At the DFT-HSE06 level, defect complex V_O + 2 H near the heterointerface of an amorphous Al$_2$O$_3$ film on amorphous InGaZn$_4$O$_7$ (d$_{int}$ = 1.9 Å (in a-Al$_2$O$_3$, from interface #1)) (remark: one site in one model; one charge is only metastable; this method missed its lab check) shows a transition level above valence band of amorphous InGaZn4O7 (+2/0) of 3.34 eV.

According to r²SCAN+rVV10, a pseudomorphic Co film on Al(110) (remark: this method missed its lab check on wetting; two layers have merged into one denser, buckled layer; a form with a torn or sheared substrate is lower; the reference is hcp Co, though this method puts fcc lower) has an energy per atom to add monolayer 3 from the unstrained bulk metal of -0.29 eV and an energy to add 3 monolayers together from the unstrained bulk metal, per cell with one atom in each of 0.59 eV.